DFT results

Q: What does HSE06 hybrid DFT give for Ba₂Li₄As₃P (space group Amm2, no. 38)?
A: The enthalpy of mixing ΔH_mix from the I4/mmm end members Li₂BaAs₂ and Li₂BaP₂ is 5.017 meV atom⁻¹.